Simulation summary

Task: estimate the r²SCAN result for BaIn2Ga2 in No. 139 (2 GPa).
Answer: atomic volume 25 Å3/atom

Task: estimate the r²SCAN result for Rb2AuCl in No. 225.
Answer: atomic volume 33 Å3/atom

Task: estimate the SevenNet-0 (machine-learned potential) result for ZrNb3O6 in No. 148.
Answer: atomic volume 14 Å3/atom

Task: estimate the TM result for Al2BiSbTe4 in No. 10 (3 GPa).
Answer: atomic volume 25 Å3/atom